First-principles data

* CoTeO3 (cobalt(II) tellurite) [Pnma]: r²SCAN+rVV10 formation energy -1.15 eV atom⁻¹
* GdBiI6 [R-3]: r²SCAN+rVV10 formation energy -0.99 eV atom⁻¹
* Lu3Zn3Ge2SbO14 [P321]: hybrid DFT (HSE06) formation energy -2.25 eV atom⁻¹
* MnBeAs [P4/nmm]: r²SCAN+rVV10 formation energy -0.07 eV atom⁻¹
* Cs5K5Te2Se3 [R3m]: DFT (PBE) formation energy -1.04 eV atom⁻¹
* Pr3Ni3Bi4 [I-43d]: DFT (r2SCAN) formation energy -0.65 eV atom⁻¹
* Ba2BiNbO6 [R-3]: r²SCAN+rVV10 formation energy -2.76 eV atom⁻¹
* YAlF6 [Fm-3m], spin polarisation off: DFT (PBE) formation energy -3.83 eV atom⁻¹